Simulation summary

HgP2 [Pna2_1], +0.75% axial strain in the [001] direction
functional: DFT-HSE06
calculated bandgap energy: 1.9 eV